DFT results

[GGA-PBEsol] ordered KBr0.5Cl0.5 [P4/mmm]: highest zone-center phonon frequency of the computed cell = 141.2 cm⁻¹, enthalpy of mixing ΔH_mix from the Pm-3m end members KCl and KBr = 9.256 meV/atom
[MACE-MPA-0 (machine-learned potential)] SnGeSb2Te3Se2 [Cm]: highest zone-center phonon frequency of the computed cell = 173.1 cm⁻¹, enthalpy of mixing ΔH_mix from the Cm end members SnGeSb2Te5 and SnGeSb2Se5 = 10.28 meV/atom
[SevenNet-l3i5 (machine-learned potential)] NbTaY2O8 [C222]: highest zone-center phonon frequency of the computed cell = 821.7 cm⁻¹
[r²SCAN] MoO3 [P4/nmm]: highest zone-center phonon frequency of the computed cell = 1003 cm⁻¹